DFT results

Within r2SCAN+rVV10, Rb2Ba3Si4Te4O24 (R-3) is found to have a magnetic moment per atom of 0.00 μB/atom.